Simulation summary

The reaction Y(MeCp)3 → C18H20Y* + H* (by C-H scission, on the surface's metal atoms; Y(MeCp)3 = tris(methylcyclopentadienyl)yttrium) at a full inhibitor layer of butanethiol (bound by BuSH → C4H9S* + ½ H2; 5.6 per nm²) on clean TiN(100) (A = 1.78 nm², P = 10 Pa) was studied in transition-state theory on r2SCAN+rVV10 (remark: not checked against measurements; from a constrained structure, not a true saddle; its electronic state is in doubt; the final products' energy is unknown; the inhibitors move aside, over an unknown barrier; the reference layer relaxed to a lower form; with estimated vibrations), where its log10 of the site-normalised net rate (s⁻¹) at 150 °C, parallel reactions not considered equals -59.0, its log10 of the site-normalised net rate (s⁻¹) at 250 °C, parallel reactions not considered equals -47.9 and its log10 of the site-normalised net rate (s⁻¹) at 350 °C, parallel reactions not considered equals -40.4.

The reaction Zr(NMe2)4 → C8H23N4Zr* + H* (by C-H scission; Zr(NMe2)4 = tetrakis(dimethylamido)zirconium) at a full inhibitor layer of butanethiol (bound by BuSH → C4H9S* + ½ H2; 6.1 per nm²) on clean W(110) surface (A = 1.48 nm², P = 10 Pa) was studied in transition-state theory on optB88-vdW//r2SCAN+rVV10 (remark: not checked against measurements; from a constrained structure, not a true saddle; the final products' energy is unknown; with estimated vibrations), where its log10 of the site-normalised net rate (s⁻¹) at 150 °C, parallel reactions not considered equals -84.9, its log10 of the site-normalised net rate (s⁻¹) at 250 °C, parallel reactions not considered equals -70.1 and its log10 of the site-normalised net rate (s⁻¹) at 350 °C, parallel reactions not considered equals -59.9.

Within transition-state theory on HSE06-D3(BJ)//r2SCAN+rVV10, the reaction O-H* + CoCp(CO)2 → O-Co(CO)2* + CpH (CoCp(CO)2 = dicarbonyl(cyclopentadienyl)cobalt) at a full inhibitor layer of acetic acid (bound by AcOH + OH* → C2H3O2* + H2O; 3.4 per nm²) on amorphous SiO2 with 4.1 OH per nm² (1.45 nm² cell, gas at 10 Pa) (remark: not checked against measurements; from a constrained structure, not a true saddle; one patch of a glass that a learned potential made; the slab has a lower form; with estimated vibrations) is found to have a log10 of the site-normalised net rate (s⁻¹) at 150 °C, parallel reactions not considered of -30.0, a log10 of the site-normalised net rate (s⁻¹) at 250 °C, parallel reactions not considered of -24.3 and a log10 of the site-normalised net rate (s⁻¹) at 350 °C, parallel reactions not considered of -20.5.

Within transition-state theory on ωB97M-V//r2SCAN+rVV10, the reaction O-[C3H9Si]* + Y(MeCp)3 → O-Y(MeCp)2* + [C3H9Si]MeCp (Y(MeCp)3 = tris(methylcyclopentadienyl)yttrium) at a full inhibitor layer of (dimethylamino)trimethylsilane (bound by SiMe3(NMe2) + H* → SiC3H9* + C2H7N; 2.5 per nm²), less one molecule per cell, on amorphous HfO2 with 6.7 OH per nm² (1.19 nm² cell, gas at 10 Pa) (remark: not checked against measurements; a higher saddle may lie on the way; a spectator ligand has slipped on or left its metal; one patch of a glass that a learned potential made; with estimated vibrations) is found to have a log10 of the site-normalised net rate (s⁻¹) at 150 °C, parallel reactions not considered of -32.4, a log10 of the site-normalised net rate (s⁻¹) at 250 °C, parallel reactions not considered of -26.6 and a log10 of the site-normalised net rate (s⁻¹) at 350 °C, parallel reactions not considered of -22.9.

Within transition-state theory on optB88-vdW//r2SCAN+rVV10, the reaction Hf(NMe2)4 → C8H23HfN4* + H* (by C-H scission; Hf(NMe2)4 = tetrakis(dimethylamido)hafnium) at a full inhibitor layer of aniline (bound by aniline → C6H6N* + ½ H2; 3.9 per nm²) on clean Cu(100) surface (A = 1.01 nm², P = 10 Pa) (remark: not checked against measurements; assumes that the H is carried off; with estimated vibrations) is found to have a log10 of the site-normalised net rate (s⁻¹) at 150 °C, parallel reactions not considered of -15.5, a log10 of the site-normalised net rate (s⁻¹) at 250 °C, parallel reactions not considered of -13.6 and a log10 of the site-normalised net rate (s⁻¹) at 350 °C, parallel reactions not considered of -12.2.

Within transition-state theory on optB88-vdW//r2SCAN+rVV10, the reaction Ir(MeCp)(chd) → C12H14Ir* + H* (by C-H scission; Ir(MeCp)(chd) = (1,3-cyclohexadiene)(methylcyclopentadienyl)iridium) on bare Ru(0001) (1.01 nm² cell, gas at 10 Pa) (remark: r2SCAN+rVV10 missed its lab check on sticking probabilities; a higher saddle may lie on the way; assumes that the H is carried off; crowded by its periodic images; the adsorbed molecule has a nearly broken bond; with estimated vibrations) is found to have a log10 of the site-normalised net rate (s⁻¹) at 150 °C, parallel reactions not considered of 2.6, a log10 of the site-normalised net rate (s⁻¹) at 250 °C, parallel reactions not considered of 4.0, a log10 of the site-normalised net rate (s⁻¹) at 350 °C, parallel reactions not considered of 4.0 and a log10 of the site-normalised net rate (s⁻¹) at 450 °C, parallel reactions not considered of 4.0.